Task: estimate the r2SCAN result for BaF8Sc2 [C2/m, #12].
Answer: energy above hull 16 meV/atom, cohesive energy 5.81 eV/atom and density 4.65 g/cm³

Q: What does r2SCAN give for BaO3Zr [R-3c, #167]?
A: The electron Frohlich coupling is 2.27, the electron polaron binding is 162 meV, the electron polaron mass is 0.93 m_e, the hole Frohlich coupling is 4.00, the hole polaron binding is 295 meV and the hole polaron mass is 5.2 m_e.

Q: What does r2SCAN+U give for MgFeCrO4 [Imma] (at 300 K)?
A: The lattice thermal conductivity within one 100 nm grain (a) is 13 W/(m K), the lattice thermal conductivity within one 100 nm grain (b) is 14 W/(m K) and the lattice thermal conductivity within one 100 nm grain (c) is 12 W/(m K).

Task: estimate the r2SCAN+rVV10 result for F5TeTl [Pnma, #62].
Answer: mean on site force constant (Tl) 35 N/m, mean on site force constant (Te) 476 N/m and mean on site force constant (F) 112 N/m